Calculations on Ca8Au3As2 (Cmmm, no. 65) with r²SCAN yield a plasma frequency of 2.39 eV, a rms Fermi velocity of 3.63 ×10⁵ m/s, a resistivity times mean free path of 33.7 ×10⁻¹⁶ Ω m², a lowest plasma frequency of 1.40 eV, a highest plasma frequency of 2.85 eV and a resistivity times mean free path along best axis of 25.1 ×10⁻¹⁶ Ω m².